First-principles data

According to r2SCAN, AlB (R-3m) has a root-mean-square Fermi velocity of 14.68 10⁵ m/s, a plasma frequency along a of 9.90 eV, a plasma frequency along b of 9.90 eV and a plasma frequency along c of 9.59 eV.

At the r2SCAN level, B2NbZr (Amm2, no. 38) shows a root-mean-square Fermi velocity of 5.40 10⁵ m/s, a plasma frequency along a of 6.41 eV, a plasma frequency along b of 3.52 eV and a plasma frequency along c of 3.25 eV.